{"formula": "half-Heusler TaFeSb", "sg": "F-43m", "xc": "DFT-PBEsol", "orientationally averaged effective hole mass (harmonic average) [m_0]": 0.927, "modulus of rigidity (Hill average) [GPa]": 95.82, "E_VRH [GPa]": 246.7, "elastic constant C11 [GPa]": 357.4, "elastic constant C12 [GPa]": 111.2}
{"formula": "Ga2AlBN4", "sg": "P-42m", "case": "-0.75% biaxial strain in the (001) plane", "xc": "SOGGA", "strain energy per atom [meV atom⁻¹]": 1.233, "⟨σ_∥⟩ (tension positive) [GPa]": -2.669}
{"formula": "GaInS2", "sg": "R3m, rhombohedral", "xc": "DFT-r2SCAN", "softest optical mode frequency at q = 0 (negative if unstable) [cm⁻¹]": 57.87}
{"formula": "Ru3Rh", "sg": "P6_3/mmc, hexagonal", "xc": "DFT-PBEsol", "ab-plane electron-phonon resistivity at 300 K [micro-ohm cm]": 9.104, "ρ_c (phonon-limited, 300 K) [micro-ohm cm]": 7.273, "electron-phonon coupling strength λ": 0.432, "conduction-electron mean free path at 300 K [nm]": 7.177}
{"formula": "RbLi2Sb", "sg": "Amm2, orthorhombic", "xc": "SevenNet-0 (machine-learned potential)", "modulus of rigidity (Hill average) [GPa]": 8.10, "E_VRH [GPa]": 21.44, "VRH Poisson's ratio": 0.325, "longitudinal wave velocity of the polycrystalline aggregate [km/s]": 3.196, "transverse acoustic velocity v_T in polycrystalline form [km/s]": 1.629, "Debye temperature from elastic wave velocities [K]": 174.7}
{"formula": "CaSn2Te3", "sg": "P-3m1, trigonal", "xc": "DFT (LDA)", "electron band mass [m_0]": 0.15}
{"formula": "NaAcPb2Se2S2", "sg": "Imm2", "xc": "DFT-r2SCAN", "enthalpy of formation [eV/atom]": -1.38}
{"formula": "Y2AgGa", "sg": "P4/mmm", "xc": "MACE-MPA-0 (machine-learned potential)", "enthalpy of formation [eV/atom]": -0.49}
{"formula": "TaTi2W3", "sg": "Amm2", "xc": "PET-OMAD-S (machine-learned potential)", "modulus of rigidity (Hill average) [GPa]": 50.35, "E_VRH [GPa]": 138.9, "VRH Poisson's ratio": 0.380, "longitudinal wave velocity of the polycrystalline aggregate [km/s]": 4.260, "transverse acoustic velocity v_T in polycrystalline form [km/s]": 1.876, "Debye temperature from elastic wave velocities [K]": 250.1}
{"formula": "stannite-type Cu2ZnSnS4", "xc": "DFT-HSE06", "theoretical min. direct gap [eV]": 1.158}
{"formula": "Ca2MgTe2S", "sg": "Immm, orthorhombic", "xc": "DFT-r2SCAN", "mean atomic volume [Å^3/atom]": 27.7}
{"formula": "Cs2Rb2Li2BiSb", "sg": "Pm, monoclinic", "xc": "DFT-PBEsol", "modulus of rigidity (Hill average) [GPa]": 6.14, "E_VRH [GPa]": 15.84, "largest normal-mode wavenumber at the simulation cell's Brillouin-zone center [cm⁻¹]": 423.4, "excess enthalpy over a mechanical mixture of P21/m CsRbLiSb and P21/m CsRbLiBi [meV atom⁻¹]": 0.226, "VRH Poisson's ratio": 0.291, "longitudinal wave velocity of the polycrystalline aggregate [km/s]": 2.285}
{"formula": "Cd2Zn2TeS3", "sg": "Cm, monoclinic", "xc": "DFT-r2SCAN", "crystallographic density D_x [g/cm^3]": 4.918, "mean nearest-neighbour (NN) spacing [Å]": 2.431, "length of lattice vector a [Å]": 13.74, "b-axis lattice constant [Å]": 4.072, "lattice constant c [Å]": 7.113, "interaxial angle β in the conventional cell [°]": 100.6}
{"formula": "Mg2SSe", "sg": "R-3m, rhombohedral", "xc": "DFT-PBEsol", "bulk modulus B [GPa]": 72}
{"formula": "Ag2Cu3Ge", "sg": "R-3m", "xc": "DFT-PBEsol", "remark": "without LO-TO splitting", "highest-frequency Γ mode without LO–TO splitting [cm⁻¹]": 334}
{"formula": "Ca3Al2GaSi2TaO14", "sg": "C2", "xc": "DFT-r2SCAN", "mean atomic volume [Å^3/atom]": 12.0}